DFT results

Ca3Y4Te5Cl8 (C2/m); r²SCAN; net magnetization 0.00 Bohr magnetons per atom